## ZnZrNb2O8 [P2]
r2SCAN meta-GGA results
max. longitudinal piezo coefficient e: 1.89 C m⁻²
longitudinal piezoelectric d constant maximised over direction: 24.9 pC/N
highest piezoelectric d constant for shear deformation: 57.4 pC/N
hydrostatic charge coefficient dh (absolute value): 4.1 pC/N
maximum longitudinal piezoelectric voltage coefficient g33*: 70.2 mV m/N
square of the maximum thickness-mode electromechanical coupling factor: 5.3 %

## SrCaMgSi2O7 [P21, #4]
r2SCAN meta-GGA results
max. longitudinal piezo coefficient e: 0.45 C m⁻²
longitudinal piezoelectric d constant maximised over direction: 4.0 pC/N
highest piezoelectric d constant for shear deformation: 6.7 pC/N
hydrostatic charge coefficient dh (absolute value): 3.8 pC/N
maximum longitudinal piezoelectric voltage coefficient g33*: 52.7 mV m/N
square of the maximum thickness-mode electromechanical coupling factor: 1.9 %

## Ca(OH)Cl [P63mc, #186]
r2SCAN meta-GGA results
max. longitudinal piezo coefficient e: 0.86 C m⁻²
longitudinal piezoelectric d constant maximised over direction: 22.9 pC/N
highest piezoelectric d constant for shear deformation: 21.8 pC/N
hydrostatic charge coefficient dh (absolute value): 8.4 pC/N
maximum longitudinal piezoelectric voltage coefficient g33*: 296 mV m/N
square of the maximum thickness-mode electromechanical coupling factor: 19.3 %

## KPrP4O12 [P21]
r2SCAN meta-GGA results
max. longitudinal piezo coefficient e: 0.33 C m⁻²
longitudinal piezoelectric d constant maximised over direction: 4.4 pC/N
highest piezoelectric d constant for shear deformation: 5.6 pC/N
hydrostatic charge coefficient dh (absolute value): 4.0 pC/N
maximum longitudinal piezoelectric voltage coefficient g33*: 71.5 mV m/N
square of the maximum thickness-mode electromechanical coupling factor: 2.0 %

## TaFeRuAl [F-43m, #216]
r2SCAN meta-GGA results
max. longitudinal piezo coefficient e: 0.56 C m⁻²
longitudinal piezoelectric d constant maximised over direction: 1.9 pC/N
highest piezoelectric d constant for shear deformation: 3.3 pC/N
hydrostatic charge coefficient dh (absolute value): 0.0 pC/N
maximum longitudinal piezoelectric voltage coefficient g33*: 4.2 mV m/N
square of the maximum thickness-mode electromechanical coupling factor: 0.2 %

## ZnS [P3m1]
r2SCAN meta-GGA results
max. longitudinal piezo coefficient e: 0.16 C m⁻²
longitudinal piezoelectric d constant maximised over direction: 1.7 pC/N
highest piezoelectric d constant for shear deformation: 3.0 pC/N
hydrostatic charge coefficient dh (absolute value): 0.2 pC/N
maximum longitudinal piezoelectric voltage coefficient g33*: 21.8 mV m/N
square of the maximum thickness-mode electromechanical coupling factor: 0.2 %

## SrWON2 [P1, #1]
r2SCAN meta-GGA results
max. longitudinal piezo coefficient e: 4.94 C m⁻²
longitudinal piezoelectric d constant maximised over direction: 33.5 pC/N
highest piezoelectric d constant for shear deformation: 61.9 pC/N
hydrostatic charge coefficient dh (absolute value): 20.0 pC/N
maximum longitudinal piezoelectric voltage coefficient g33*: 89.5 mV m/N
square of the maximum thickness-mode electromechanical coupling factor: 28.8 %

## TeS [P1, #1]
r2SCAN+rVV10 and r2SCAN results
max. longitudinal piezo coefficient e: 1.46 C m⁻²
longitudinal piezoelectric d constant maximised over direction: 101 pC/N
highest piezoelectric d constant for shear deformation: 182 pC/N
hydrostatic charge coefficient dh (absolute value): 31.3 pC/N
maximum longitudinal piezoelectric voltage coefficient g33*: 359 mV m/N
square of the maximum thickness-mode electromechanical coupling factor: 35.6 %

## Ge3SiO8 [P3221]
r2SCAN meta-GGA results
max. longitudinal piezo coefficient e: 0.23 C m⁻²
longitudinal piezoelectric d constant maximised over direction: 5.0 pC/N
highest piezoelectric d constant for shear deformation: 10.2 pC/N
hydrostatic charge coefficient dh (absolute value): 0.0 pC/N
maximum longitudinal piezoelectric voltage coefficient g33*: 97.8 mV m/N
square of the maximum thickness-mode electromechanical coupling factor: 1.7 %

## CaLaPS [R3m, #160]
r2SCAN+rVV10 and r2SCAN results
max. longitudinal piezo coefficient e: 0.10 C m⁻²
longitudinal piezoelectric d constant maximised over direction: 1.0 pC/N
highest piezoelectric d constant for shear deformation: 2.3 pC/N
hydrostatic charge coefficient dh (absolute value): 0.7 pC/N
maximum longitudinal piezoelectric voltage coefficient g33*: 5.5 mV m/N
square of the maximum thickness-mode electromechanical coupling factor: 0.0 %

## Bi2NiGaO6 [R3, #146]
r2SCAN+U and HSE06 results
max. longitudinal piezo coefficient e: 2.29 C m⁻²
longitudinal piezoelectric d constant maximised over direction: 14.3 pC/N
highest piezoelectric d constant for shear deformation: 24.3 pC/N
hydrostatic charge coefficient dh (absolute value): 15.0 pC/N
maximum longitudinal piezoelectric voltage coefficient g33*: 50.3 mV m/N
square of the maximum thickness-mode electromechanical coupling factor: 11.3 %

## ZrTe5 [Cm, #8]
r2SCAN+rVV10 and r2SCAN results
max. longitudinal piezo coefficient e: 2.41 C m⁻²
longitudinal piezoelectric d constant maximised over direction: 52.0 pC/N
highest piezoelectric d constant for shear deformation: 120 pC/N
hydrostatic charge coefficient dh (absolute value): 18.7 pC/N
maximum longitudinal piezoelectric voltage coefficient g33*: 86.2 mV m/N
square of the maximum thickness-mode electromechanical coupling factor: 6.8 %

## Ga2Te3 [Cc, #9]
r2SCAN+rVV10 and r2SCAN results
max. longitudinal piezo coefficient e: 0.19 C m⁻²
longitudinal piezoelectric d constant maximised over direction: 3.2 pC/N
highest piezoelectric d constant for shear deformation: 5.8 pC/N
hydrostatic charge coefficient dh (absolute value): 2.5 pC/N
maximum longitudinal piezoelectric voltage coefficient g33*: 30.3 mV m/N
square of the maximum thickness-mode electromechanical coupling factor: 0.5 %

## Y3NbO7 [C2221, #20]
r2SCAN meta-GGA results
max. longitudinal piezo coefficient e: 0.25 C m⁻²
longitudinal piezoelectric d constant maximised over direction: 1.8 pC/N
highest piezoelectric d constant for shear deformation: 9.1 pC/N
hydrostatic charge coefficient dh (absolute value): 0.0 pC/N
maximum longitudinal piezoelectric voltage coefficient g33*: 7.5 mV m/N
square of the maximum thickness-mode electromechanical coupling factor: 0.1 %

## Sr6Fe(CN2)2N3 [P21212, #18]
r2SCAN and PBEsol+U results
max. longitudinal piezo coefficient e: 0.41 C m⁻²
longitudinal piezoelectric d constant maximised over direction: 8.0 pC/N
highest piezoelectric d constant for shear deformation: 18.9 pC/N
hydrostatic charge coefficient dh (absolute value): 0.0 pC/N
maximum longitudinal piezoelectric voltage coefficient g33*: 57.1 mV m/N
square of the maximum thickness-mode electromechanical coupling factor: 1.2 %

## LaGaOSe2 [Pca21, #29]
r2SCAN meta-GGA results
max. longitudinal piezo coefficient e: 0.12 C m⁻²
longitudinal piezoelectric d constant maximised over direction: 1.7 pC/N
highest piezoelectric d constant for shear deformation: 3.9 pC/N
hydrostatic charge coefficient dh (absolute value): 1.0 pC/N
maximum longitudinal piezoelectric voltage coefficient g33*: 13.3 mV m/N
square of the maximum thickness-mode electromechanical coupling factor: 0.1 %

## half-Heusler NbCoSn
r2SCAN meta-GGA results
max. longitudinal piezo coefficient e: 1.79 C m⁻²
longitudinal piezoelectric d constant maximised over direction: 12.5 pC/N
highest piezoelectric d constant for shear deformation: 21.6 pC/N
hydrostatic charge coefficient dh (absolute value): 0.0 pC/N
maximum longitudinal piezoelectric voltage coefficient g33*: 37.1 mV m/N
square of the maximum thickness-mode electromechanical coupling factor: 3.8 %

## AgZn3(CO3)4 [C2, #5]
r2SCAN and HSE06 results
max. longitudinal piezo coefficient e: 0.33 C m⁻²
longitudinal piezoelectric d constant maximised over direction: 2.7 pC/N
highest piezoelectric d constant for shear deformation: 5.3 pC/N
hydrostatic charge coefficient dh (absolute value): 1.3 pC/N
maximum longitudinal piezoelectric voltage coefficient g33*: 26.6 mV m/N
square of the maximum thickness-mode electromechanical coupling factor: 0.5 %

## wurtz-stannite Li2CdSiS4
r2SCAN meta-GGA results
max. longitudinal piezo coefficient e: 0.35 C m⁻²
longitudinal piezoelectric d constant maximised over direction: 6.8 pC/N
highest piezoelectric d constant for shear deformation: 11.6 pC/N
hydrostatic charge coefficient dh (absolute value): 0.8 pC/N
maximum longitudinal piezoelectric voltage coefficient g33*: 96.3 mV m/N
square of the maximum thickness-mode electromechanical coupling factor: 2.2 %

## Hf2TiNi4Sb4 [I-42m, #121]
r2SCAN meta-GGA results
max. longitudinal piezo coefficient e: 0.13 C m⁻²
longitudinal piezoelectric d constant maximised over direction: 1.0 pC/N
highest piezoelectric d constant for shear deformation: 2.0 pC/N
hydrostatic charge coefficient dh (absolute value): 0.0 pC/N
maximum longitudinal piezoelectric voltage coefficient g33*: 4.8 mV m/N
square of the maximum thickness-mode electromechanical coupling factor: 0.0 %

## CdAl4As4Se [R3m, #160]
r2SCAN meta-GGA results
max. longitudinal piezo coefficient e: 0.06 C m⁻²
longitudinal piezoelectric d constant maximised over direction: 0.5 pC/N
highest piezoelectric d constant for shear deformation: 0.5 pC/N
hydrostatic charge coefficient dh (absolute value): 0.4 pC/N
maximum longitudinal piezoelectric voltage coefficient g33*: 4.9 mV m/N
square of the maximum thickness-mode electromechanical coupling factor: 0.0 %

## Ba2MoO3F4 [Cc, #9]
r2SCAN meta-GGA results
max. longitudinal piezo coefficient e: 1.67 C m⁻²
longitudinal piezoelectric d constant maximised over direction: 21.5 pC/N
highest piezoelectric d constant for shear deformation: 29.9 pC/N
hydrostatic charge coefficient dh (absolute value): 3.4 pC/N
maximum longitudinal piezoelectric voltage coefficient g33*: 104 mV m/N
square of the maximum thickness-mode electromechanical coupling factor: 12.2 %

## ZnNiFeF6 [P42nm, #102]
r2SCAN+U and HSE06 results
max. longitudinal piezo coefficient e: 0.00 C m⁻²
longitudinal piezoelectric d constant maximised over direction: 0.0 pC/N
highest piezoelectric d constant for shear deformation: 0.1 pC/N
hydrostatic charge coefficient dh (absolute value): 0.0 pC/N
maximum longitudinal piezoelectric voltage coefficient g33*: 1.0 mV m/N
square of the maximum thickness-mode electromechanical coupling factor: 0.0 %

## Ba2BiAlS5 [Cmc21]
r2SCAN+rVV10 and r2SCAN results
max. longitudinal piezo coefficient e: 0.28 C m⁻²
longitudinal piezoelectric d constant maximised over direction: 4.6 pC/N
highest piezoelectric d constant for shear deformation: 8.8 pC/N
hydrostatic charge coefficient dh (absolute value): 2.1 pC/N
maximum longitudinal piezoelectric voltage coefficient g33*: 37.4 mV m/N
square of the maximum thickness-mode electromechanical coupling factor: 0.4 %

## KNdSiS4 [P21, #4]
r2SCAN+rVV10 and r2SCAN results
max. longitudinal piezo coefficient e: 0.64 C m⁻²
longitudinal piezoelectric d constant maximised over direction: 11.2 pC/N
highest piezoelectric d constant for shear deformation: 12.9 pC/N
hydrostatic charge coefficient dh (absolute value): 7.4 pC/N
maximum longitudinal piezoelectric voltage coefficient g33*: 103 mV m/N
square of the maximum thickness-mode electromechanical coupling factor: 6.3 %

## chalcopyrite LiInSe2 [I-42d, #122]
r2SCAN+rVV10 and r2SCAN results
max. longitudinal piezo coefficient e: 0.19 C m⁻²
longitudinal piezoelectric d constant maximised over direction: 4.3 pC/N
highest piezoelectric d constant for shear deformation: 9.2 pC/N
hydrostatic charge coefficient dh (absolute value): 0.0 pC/N
maximum longitudinal piezoelectric voltage coefficient g33*: 58.9 mV m/N
square of the maximum thickness-mode electromechanical coupling factor: 0.7 %

## CuGaTeS [I212121, #24]
r2SCAN meta-GGA results
max. longitudinal piezo coefficient e: 0.07 C m⁻²
longitudinal piezoelectric d constant maximised over direction: 0.8 pC/N
highest piezoelectric d constant for shear deformation: 2.1 pC/N
hydrostatic charge coefficient dh (absolute value): 0.0 pC/N
maximum longitudinal piezoelectric voltage coefficient g33*: 7.6 mV m/N
square of the maximum thickness-mode electromechanical coupling factor: 0.0 %

## β-Ga2Se3 [Cc]
r2SCAN meta-GGA results
max. longitudinal piezo coefficient e: 0.16 C m⁻²
longitudinal piezoelectric d constant maximised over direction: 3.0 pC/N
highest piezoelectric d constant for shear deformation: 5.9 pC/N
hydrostatic charge coefficient dh (absolute value): 0.5 pC/N
maximum longitudinal piezoelectric voltage coefficient g33*: 33.5 mV m/N
square of the maximum thickness-mode electromechanical coupling factor: 0.4 %

## wurtzite BAs [P63mc]
r2SCAN meta-GGA results
max. longitudinal piezo coefficient e: 0.36 C m⁻²
longitudinal piezoelectric d constant maximised over direction: 1.0 pC/N
highest piezoelectric d constant for shear deformation: 1.3 pC/N
hydrostatic charge coefficient dh (absolute value): 0.0 pC/N
maximum longitudinal piezoelectric voltage coefficient g33*: 11.3 mV m/N
square of the maximum thickness-mode electromechanical coupling factor: 0.4 %

## Ag3SI [R3, #146]
r2SCAN meta-GGA results
max. longitudinal piezo coefficient e: 0.30 C m⁻²
longitudinal piezoelectric d constant maximised over direction: 11.4 pC/N
highest piezoelectric d constant for shear deformation: 22.7 pC/N
hydrostatic charge coefficient dh (absolute value): 4.0 pC/N
maximum longitudinal piezoelectric voltage coefficient g33*: 87.0 mV m/N
square of the maximum thickness-mode electromechanical coupling factor: 1.2 %

## CaGe(SO4)3 [R3c]
r2SCAN meta-GGA results
max. longitudinal piezo coefficient e: 0.25 C m⁻²
longitudinal piezoelectric d constant maximised over direction: 3.5 pC/N
highest piezoelectric d constant for shear deformation: 3.7 pC/N
hydrostatic charge coefficient dh (absolute value): 2.4 pC/N
maximum longitudinal piezoelectric voltage coefficient g33*: 60.0 mV m/N
square of the maximum thickness-mode electromechanical coupling factor: 1.2 %

## Hg2Cd3SeS4 [I-4m2, #119]
r2SCAN+rVV10 and r2SCAN results
max. longitudinal piezo coefficient e: 0.41 C m⁻²
longitudinal piezoelectric d constant maximised over direction: 10.4 pC/N
highest piezoelectric d constant for shear deformation: 18.5 pC/N
hydrostatic charge coefficient dh (absolute value): 0.0 pC/N
maximum longitudinal piezoelectric voltage coefficient g33*: 81.0 mV m/N
square of the maximum thickness-mode electromechanical coupling factor: 1.6 %